Calculated properties

SnPt3O8 in C2/m
functional: MVS
hole mass (harmonic mean over directions): 2.270 m_e

tetragonal indium bismuthide in P4/nmm, #129, +1.6% equibiaxial strain in (001)
functional: rev-vdW-DF2
mean Fermi velocity: 6.414 10⁵ m/s
mean in-plane stress, positive in tension: 0.831 GPa